Simulation summary

compound & space group & system & method & remark & result \\
\hline
monoclinic hafnium oxide & - & molybdenum interstitial defect (Mo$_\text{i}$), spin state with total moment 1 μB for defect charge +3 and 2 μB for defect charge +2, metastable form of the defect at charge +3 & DD-r2SCAN & such values missed their lab check & emission linewidth at 0 K for electron capture by the +3 charge state 0.53 eV \\
Ge in place of one Ir atom in the top plane of the Ir(111) surface & - & - & r2SCAN+rVV10 on rescaled rev-vdW-DF2 geometries & the same calculation in rev-vdW-DF2 missed its lab check on pure metals & E$_{f}$(Ge_Ir) with respect to solid Ge and Ir -0.88 eV; segregation energy ΔE$_{seg}$ referenced to a like site 4.4 Å beneath the surface (negative values favour this site) -1.42 eV \\
diamond-cubic Ge & Fd-3m & Br on Ge's site, charge +1, no free-carrier scattering, 1e20 defects/cm³ & HSE06 (partly with r2SCAN force constants) + T-matrix and Boltzmann transport & the same calculation in r2SCAN missed its lab check on dopants that give free carriers; rough, as its electronic state depends on the k-points; rough, as an atom is too loosely held to be harmonic & mode-averaged phonon-defect scattering rate at 0.5 THz with only the interatomic force constants (IFCs) perturbed 0.15 ns⁻¹; mode-averaged phonon-defect scattering rate at 1 THz with only the interatomic force constants (IFCs) perturbed 3.4 ns⁻¹; mode-averaged phonon-defect scattering rate at 1.5 THz with only the interatomic force constants (IFCs) perturbed 150 ns⁻¹; mode-averaged phonon-defect scattering rate at 2 THz with only the interatomic force constants (IFCs) perturbed 110 ns⁻¹; mode-averaged phonon-defect scattering rate at 3 THz with only the interatomic force constants (IFCs) perturbed 89 ns⁻¹; mode-averaged phonon-defect scattering rate at 4 THz with only the interatomic force constants (IFCs) perturbed 74 ns⁻¹ \\
extrinsic stacking fault on (1 1 1) with displacement vector 1/6[1 1 -2] on each of two planes in fcc Cu & - & - & PBEsol + Landauer transport & the same calculation in r2SCAN missed its lab check & specific resistance 0.0359 fΩ m²; average electron reflection coefficient 3.85 %; Landauer conductance per unit cross-sectional area 1.073 ×10¹⁵ S/m² \\